DFT results

C6H10NNaO9S [P-1] by r²SCAN+rVV10 -> Na-site Vzz 0.53 ×10²¹ V/m², EFG asymmetry parameter η at the Na site 0.81, magnitude of the Na quadrupole coupling constant 1.33 MHz, highest ν_NQR(Na) 0.735 MHz, N-site Vzz -2.17 ×10²¹ V/m², EFG asymmetry parameter η at the N site 0.36
indium antimonide (InSb3) [P4/nmm, no. 129] by r²SCAN+rVV10 -> Fermi-level DOS projected onto In 5s orbitals (per eV per In atom) 0.062, Fermi-level DOS projected onto In 5p orbitals (per eV per In atom) 0.087, Fermi-level DOS projected onto Sb 5s orbitals (per eV per Sb atom) 0.031, Fermi-level DOS projected onto Sb 5p orbitals (per eV per Sb atom) 0.23
La3ZnAl2 [P4/mmm] by r²SCAN -> unscreened Drude plasma energy 3.26 eV, smallest principal Drude plasma energy ħω_p 3.16 eV, lowest plasmon frequency 11.92 eV, negative of the ratio of the real to the imaginary part of the permittivity at 633 nm 0.07, total solar absorptance of an opaque surface 39 %, T_vis of a 10 nm film 17 %
scandium cobalt germanide (Sc3CoGe3) [C2/m, no. 12] by HSE -> computed E_gap 0.00 eV
RbK3Te2O6 [P321, no. 150] by r²SCAN -> electron density-of-states effective mass 1.8 m_0, conduction band effective density of states Nc at 300 K 6e+19 cm⁻³, energy offset of the second conduction band from the first 0.84 eV, mh 6.8 m_0, density of states effective mass of holes 5.4 m_0, valence band effective density of states Nv at 300 K 3.1e+20 cm⁻³
C19H12CoN4O4 [Cc, no. 9] by r²SCAN+rVV10 -> energy above the hull (EAH) 221 meV per atom, cohesive energy (E_coh) 5.43 eV/atom, ρ_calc 1.75 g/cm^3
Ca-Ga-Al compound Ca2GaAl [P4/mmm, no. 123] by r²SCAN -> wavelength of the dip in reflectivity 520 nm, reflectivity at the dip wavelength 49 %
HfZrTiNi3PdAs4 [Pm] by r²SCAN -> E_form -0.80 eV/atom
Pd-Pt-Al compound Pd2Pt5Al [I4/mmm, no. 139] by r²SCAN -> energy width ΔE of the hyperbolic window 0.00 eV, average interband contribution to Im(ε) in the 800–2500 nm range 67
Cu2Au5Ga2 [C2/m] by r²SCAN -> elastic tensor component C11 163 GPa, elastic tensor component C12 92.7 GPa, elastic tensor component C13 91.9 GPa, elastic tensor component C22 174 GPa, elastic tensor component C23 120 GPa, elastic tensor component C33 169 GPa
americium magnesium phosphide (AmMg3P3) [P63/mmc, no. 194] by r²SCAN -> number of electrons in occupied 6d states per Am atom 2.2, number of electrons in occupied 5f states per Am atom 6.5, DOS-weighted average of E − EF over occupied Am 5f states -0.69 eV, number of electrons in occupied 3p states per P atom 4.5, DOS-weighted average of E − EF over occupied P 3p states -2.09 eV
barium lanthanum niobium oxide (Ba3LaNb2O9) [P-3m1, no. 164] by r²SCAN -> bulk modulus under hydrostatic loading 125 GPa
Ba2MnF6 [I4/mmm] by HSE -> computed direct gap Eg^dir 5.24 eV
potassium magnesium beryllium arsenide (K2MgBeAs2) [Ibam, no. 72] by r²SCAN -> ΔE(VB1–VB2) 0.00 eV
La-Co-Ni compound La3Co4Ni2 [C2/m, no. 12] by r²SCAN -> number of electrons in occupied 5d states per La atom 2.3, DOS-weighted average of E − EF over occupied La 5d states -2.28 eV, number of electrons in occupied 4f states per La atom 0.2, DOS-weighted average of E − EF over occupied La 4f states -1.68 eV, number of electrons in occupied 3d states per Co atom 7.8, DOS-weighted average of E − EF over occupied Co 3d states -2.29 eV
sodium protactinium tantalum nitride (Na2PaTaN4) [P2/m, no. 10] by r²SCAN -> electron density-of-states effective mass 1.2 m_0, conduction band effective density of states Nc at 300 K 3.2e+19 cm⁻³, energy offset of the second conduction band from the first 0.93 eV, mh 0.64 m_0, density of states effective mass of holes 1.0 m_0, valence band effective density of states Nv at 300 K 2.6e+19 cm⁻³
SrCaAu4 [Immm] by r²SCAN -> ε2 at 3 eV excluding the intraband (Drude) term 7.4, ε2 at 5 eV excluding the intraband (Drude) term 4.7
V-Fe-Pd compound V2FePd [P4/mmm, no. 123] by r²SCAN -> ε2 at 0.5 eV excluding the intraband (Drude) term 70, ε2 at 0.75 eV excluding the intraband (Drude) term 74, ε2 at 1 eV excluding the intraband (Drude) term 58, ε2 at 1.25 eV excluding the intraband (Drude) term 52, ε2 at 1.5 eV excluding the intraband (Drude) term 46, ε2 at 2 eV excluding the intraband (Drude) term 28
YPb2 [Cmcm] by r²SCAN -> wavelength of the dip in reflectivity 400 nm, reflectivity at the dip wavelength 52 %
strontium neptunium titanium oxide (SrNpTiO6) [P-31c, no. 163] by r²SCAN -> magnetic moment at the Np site 1.01 Bohr magnetons, magnetic moment at the O site -0.04 Bohr magnetons
In7Se10 [R32] by r²SCAN+rVV10 shifted to the HSE06 gap -> zero-frequency electronic refractive index 2.58, high-frequency dielectric constant 6.64, n at 589 nm 2.87, double refraction at long wavelengths 0.022, Δn(589 nm) 0.073, photon energy at which the direct absorption coefficient reaches 1 μm⁻¹ 2.20 eV
KAsO3 [Pbcn] by r²SCAN -> average electron effective mass 0.60 m_0
Ba-Pt-Au compound BaPt2Au4 [I4/mmm, no. 139] by r²SCAN -> density of states at the Fermi level with spin-orbit coupling 0.41 per eV per atom
MnPdPtCu [F-43m] by r²SCAN -> compression modulus 173 GPa
La2CF2 [P-3m1] by r²SCAN -> energy above the hull (EAH) 4 meV per atom, cohesive energy (E_coh) 5.99 eV/atom, ρ_calc 5.97 g/cm^3
La3ScMg [C2/m] by r²SCAN (remark: metallic, and in good metals electrons carry most of the heat) -> Pugh's ratio B/G 1.62, longitudinal acoustic velocity 2.99 km s⁻¹, vt 1.74 km s⁻¹, Debye sound velocity vD 1.93 km s⁻¹, ΘD 182 K, minimum lattice thermal conductivity 0.36 W m⁻¹ K⁻¹
vanadium molybdenum oxide (V3MoO6) [R3, no. 146] by r²SCAN+U -> average electron effective mass 4.90 m_0
ZnV4C2S [P-6m2, no. 187] by r²SCAN -> computed E_gap 0.00 eV
C28H8F10S4 [P-1] by r²SCAN+rVV10 -> compression modulus 17 GPa
Ba-Ag-Zn compound Ba2AgZn2 [C2/m, no. 12] by r²SCAN -> elastic tensor component C46 -0.5 GPa
magnesium manganese gallium nitride (Mg2MnGaN4) [Pmn21, no. 31] by r²SCAN -> electron density-of-states effective mass 2.1 m_0, conduction band effective density of states Nc at 300 K 7.6e+19 cm⁻³, spacing of the two lowest conduction bands in the spin channel of the CBM 0.00 eV, energy distance to the bottom of the conduction band of opposite spin 0.75 eV, mh 1.6 m_0, density of states effective mass of holes 1.2 m_0
Y6ScAl2 [C2/m] by r²SCAN -> number of electrons in occupied 4d states per Y atom 2.1, DOS-weighted average of E − EF over occupied Y 4d states -1.13 eV, number of electrons in occupied 3d states per Sc atom 1.7, DOS-weighted average of E − EF over occupied Sc 3d states -1.14 eV, number of electrons in occupied 3p states per Al atom 2.4, DOS-weighted average of E − EF over occupied Al 3p states -1.83 eV